Computed values

We ran DFT-r2SCAN on the sodium nickel bromide Na2NiBr4 (Pbam, #55) and found that its net spin moment is 0.00 μ_B/atom. When L1₁-ordered PtCu is calculated with DFT-r2SCAN, the net spin moment is 0.00 μ_B/atom.